Simulation summary

* indium gallium zinc oxide (No. 10), vanadium substitutional on gallium, Ga and Zn ordered in rows, charge +2, atom: Zn with 5 O at 1.96 to 2.27 Å, 3.4 Å from the defect: HSE06 ΔSCF on r2SCAN geometries (remark: such values missed their lab check, which had only other elements) Zn 2p binding energy shift with respect to the pristine bulk 0.85 eV